Calculated properties

According to rev-vdW-DF2, an ordered monolayer of the phosphonic acid C12H11O3P (R-PO(OH)2 → RPO3H* + H*, R = biphenyl-4-yl, H* on a surface anion) on unfunctionalized GaN(10-10) (packing density 3.04 molecules/nm², 1 per supercell) (remark: this kind of calculation missed its lab check; such tilts were far too large; protons moved, so the layer isn't quite the equation's product) has a tilt of the tails from the surface normal of 44 degrees.

According to rev-vdW-DF2, an ordered monolayer of the thiol C12H10S (R-SH → RS* + ½ H2, R = biphenyl-4-yl) on clean rhodium (111) surface (packing density 3.22 molecules/nm², 1 per supercell) (remark: this kind of calculation missed its lab check; such tilts were far too large) has a tilt of the tails from the surface normal of 47 degrees.